DFT results

Ag2AlF5 [Immm] by optPBE-vdW => average electron effective mass 0.56 mₑ
Al2GeS [I-42d], -1.5% biaxial strain in the (110) plane, other dimensions held by LDA => calculated direct band gap 1.312 eV
rhombohedral SnGeMoSiO₆ [R3] by r2SCAN (remark: doubtful: it includes the strain energy of another functional's geometry) => heat of formation -1.9 eV/atom
monoclinic HgPtCl₆ [C2/m], +3% strain along [001], no Poisson relaxation by MACE-MPA-0+D3(BJ) (machine-learned potential) => E_strain 2.096 meV per atom, uniaxial stress σ (positive in tension) 0.844 GPa
cubic V₇Ge [Pm-3] by PET-OMat-S (machine-learned potential) => Hill-averaged shear modulus G_H 74.68 GPa, Young's modulus E in the Hill approximation 196.7 GPa, elastic stiffness constant C11 281.5 GPa, elastic stiffness constant C12 127.6 GPa, elastic stiffness constant C44 73.21 GPa, Poisson's ratio ν_H in the Hill approximation 0.317
W2AlC [P63/mmc], -0.75% biaxial strain in the (10-10) plane by HSE06 => calculated band gap E_g 0.0 eV
Mg4SnSiO8 [P3m1] by PBEsol => average electron effective mass 0.41 mₑ
orthorhombic Ca₈N₂P₂TeSe [Amm2] by PBEsol => cell volume per atom 23 A^3/atom
Ca2AuZn3 [Cm] by r2SCAN => average DOS within approximately ±0.2 eV of the Fermi level 0.543 states/eV per atom, isotropically averaged Drude plasma energy 4.418 eV, ⟨ρλ⟩ (orientational average) 14.80 10⁻¹⁶ Ω m²
double perovskite Ba₂HoSbO₆, -4.5% biaxial strain parallel to (001) by PBE0-1/3 (remark: not the ground state) => net magnetization 0.4 Bohr magnetons per atom
Ti4Fe [I4/m] by PBEsol (remark: without LO-TO splitting) => ω_max(Γ) 284 cm-1
tetragonal Sr₂GaAl₇ [P-4m2] by SevenNet-0 (machine-learned potential) => Hill-averaged shear modulus G_H 13.46 GPa, Young's modulus E in the Hill approximation 36.96 GPa, elastic stiffness constant C11 65.77 GPa, elastic stiffness constant C12 29.00 GPa, elastic stiffness constant C13 44.63 GPa, elastic stiffness constant C33 80.31 GPa
BeZn3Te4 [P-43m], +0.75% biaxial strain in the (111) plane by PBEsol+D3(BJ) => cell volume per atom 26 A^3/atom
triclinic Li₂TlBiI₄Br₂ [P1] by r2SCAN (remark: without LO-TO splitting) => ω_max(Γ) 221 cm-1
orthorhombic BeZn₃S₂Se₂ [Cmm2] by DD-PBE0 => calculated band gap E_g 3.4 eV
orthorhombic Ag₂AsS₃ [Imm2], -4.5% biaxial strain parallel to (100) by HSE06 (remark: doubtful: it relaxed to a cell whose proportions differ from the given one's by over 8%) => cell volume per atom 22 A^3/atom
trigonal Ca₂Al₂Se₅ [P-3m1], +1.5% biaxial strain parallel to (0001) by PBEsol+D3(BJ) => E_strain 3.038 meV per atom, direction-averaged in-plane stress σ_ip (positive for tension) 1.354 GPa
rhombohedral SiSn [R-3m], under uniaxial strain of +1% in the [0001] direction by LAK => cell volume per atom 28 A^3/atom
trigonal HfV₂S₄Se₂ [P-3m1] by r2SCAN+D3(BJ) => net magnetization 0.2 Bohr magnetons per atom
monoclinic SrCa₄CdS₆ [C2/m] by HSE06 (remark: without LO-TO splitting) => ω_max(Γ) 272 cm-1
tetragonal Si₅C [I-4m2] by vdW-DF3-opt2 => average DOS within approximately ±0.2 eV of the Fermi level 0.050 states/eV per atom
rhombohedral SnGe [R-3m], under 0.5 GPa by MS0 => average DOS within approximately ±0.2 eV of the Fermi level 0.151 states/eV per atom, average electron speed at the Fermi level 5.244 10⁵ m/s
tetragonal Y₂Ni₃P₄ [P-4m2] by PET-OMat-S (machine-learned potential) => cell volume per atom 15 A^3/atom
rhombohedral In₃GaAlAs₅ [R3m] by r2SCAN => softest optical mode frequency at q = 0 (negative if unstable) 35.33 cm-1, average lattice thermal conductivity at 300 K 15.52 W/(m·K), lattice thermal conductivity perpendicular to the c axis at 300 K 17.71 W/(m·K), isotopically pure lattice thermal conductivity κ_pure at 300 K, averaged over x, y and z 15.58 W/(m·K)